crystal; symmetry; case; method; remark; result
BaZrF6; Cmme; (111) surface, ending in F (out of BaF2) over F, BaF (out of BaF2) and Zr, from the bulk band edges; r2SCAN; -; ionization potential 9.12 eV
orthorhombic CoSbS₃; Pnma; antisite Sb on the S sublattice, Wyckoff 4c, x = 0.5, y = 0.25, z = 0.6, in the chemical potential limit that most favors the defect; r2SCAN with HSE06 band edges; further charges may be stable; formation energy with Fermi level in mid gap 1.94 eV
tetragonal Cd₂Au₄Sr; I4/mmm; (101)-oriented surface, half a layer of Sr termination above Cd; r2SCAN; -; work function 3.18 eV
orthorhombic NiCu₂O₃; Pmmn; (001)-oriented surface, Ni termination above O and 2 Cu; r2SCAN+U; -; "empty surface states below conduction bottom 0.27 eV; tensile surface stress averaged over directions 1.1 N/m"
monoclinic NiS₆F₂; C2/m; (11-1)-oriented surface, 2 S termination above F, from the bulk band edges; HSE06; -; ionization potential 6.28 eV
orthorhombic BaNO₃Cl; Pnma; vacancy on the O sublattice, crystallographic site 8d, x/a = 0.07, y/b = 0.55, z/c = 0.35; HSE06; further charges may be stable; "transition level above valence band (+2/+1) 0.44 eV; transition level below conduction band (+2/+1) 4.46 eV; transition level above valence band (+1/0) 1.15 eV; transition level below conduction band (+1/0) 3.74 eV"
tetragonal InCuSr₂O₃S; P4/nmm; neutral vacancy on the S sublattice, S-rich; r2SCAN; Another defect let the crystal relax to a form that is 3 meV per atom lower, so the crystal is unstable at 0 K, and these numbers are for the undistorted form; defect formation energy 3.21 eV
orthorhombic Sb₄Se₃S₃; Pmc2₁; antisite Se on the Sb sublattice, Wyckoff position 2b at (0.5, 0.21, 0.62); HSE06; -; "transition level above valence band (+1/-1) 0.79 eV; transition level below conduction band (+1/-1) 0.70 eV"
orthorhombic Hg₂AgBS₄; Pmn2₁; interstitial H atom; HSE06; -; "transition level above valence band (+1/0) 1.64 eV; transition level below conduction band (+1/0) 0.00 eV"
cubic Mg₃Si₆P₈; P4₃32; self-localized hole; r2SCAN; -; trapping energy 0.08 eV
monoclinic HfO2; P21/c; Mg on Hf's site next to Si on Hf's site; HSE06; "some electrons of Mg_Hf–Si_Hf(-4) may be the host's own; Mg_Hf–Si_Hf(-4) may not be converged; shallow levels aren't counted"; lowest stable charge -4 e
hexagonal GaNi₂; P6₃/mmc; (10-10)-oriented surface, half a layer of Ni termination above NiGa; r2SCAN; -; outer atoms move out from slab middle (Ni) -0.29 Å
triclinic PtSi₃P₂; P1; (20-3)-oriented surface, 0.5 Si (out of PtSi₂P) termination above SiP and, on the other side, PtSi₁.₅P (out of PtSi₂P) termination above SiP; r2SCAN; -; "mean surface energy 1.57 J/m²; mean tensile surface stress averaged over directions 0.4 N/m"
rhombohedral GaCu₂Ba₂; R-3m; -; r2SCAN+rVV10; -; "exfoliation energy 43.7 meV/Å²; exfoliation energy 139 meV/atom; exfoliation energy from a better stacking 45.6 meV/Å²; layer states at Fermi level 0.70 per eV per atom; layer work function 2.79 eV"
BaCuSi2P3; P21/m; (010) surface, ending in BaCuP over SiP, from the bulk band edges; HSE06; -; electron affinity 2.78 eV
LaTi0.625Ga0.375O3; Pnma; random alloy; r2SCAN+U; -; "mixing energy 6.2 meV/atom; interaction parameter 0.133 eV per shared site; density 6.54 g/cm³; volume above Vegard's law 0.3 %"
zinc blende GaAs; -; O substitutional on As complexed with a vacancy on the As sublattice; r2SCAN; "the host may rearrange around O_As–v_As(+2); the host may rearrange around O_As–v_As(0); O_As–v_As can rearrange into a lower defect"; transition level above valence band (+2/0) 0.18 eV
rhombohedral MoLa₆O₁₂; R-3; La/Mo site exchange, charge: 0; r2SCAN; -; energy to exchange two nearby atoms 1.45 eV
monoclinic Sn₄Se₃S; Pm; (100)-oriented surface, Sn termination above Se; r2SCAN+rVV10; -; "mean surface energy 0.36 J/m²; mean tensile surface stress averaged over directions 0.8 N/m"
orthorhombic CdC₁₀N₂H₈Br₂; Cmmm; -; r2SCAN+rVV10; -; "layer thickness between outermost nuclei 4.31 Å; layer strain when freed 0.7 %; layer spacing in the crystal 6.26 Å; shortest contact between layers 2.39 Å"
CrₓTi₁₋ₓB₂ (x = 0.5); P6/mmm; random solid solution; r2SCAN; -; "mean nearest neighbour distances (Cr–B) 2.33 Å; mean nearest neighbour distances (Ti–B) 2.35 Å"
novgorodovaite (Ca₂(C₂O₄)Cl₂·2H₂O); -; vacancy on the H sublattice; r2SCAN with HSE06 band edges; -; emission width at 300 K (electron capture at charge 0) 0.87 eV
orthorhombic TiIn₂O₅; Pnma; (101)-oriented surface, TiO₂ termination above InO; r2SCAN; -; "filled surface states above valence top 0.41 eV; tensile surface stress averaged over directions 3.8 N/m"
spinel Sn₃N₄; -; N self-interstitial; r2SCAN with HSE06 band edges; further charges may be stable; "unpaired electrons (charge +3) 0.00; unpaired electrons (charge +2) 1; unpaired electrons (charge +1) 2"